anatase-type ZrO2 (I41/amd) was studied in AM05 (remark: doubtful: it includes the strain energy of another functional's geometry), where its energy relative to the fluorite structure equals -28.62 meV/atom.
anatase hafnium oxide was studied in DFT (LDA) (remark: doubtful: it includes the strain energy of another functional's geometry), where its energy relative to the fluorite structure equals 17.38 meV/atom.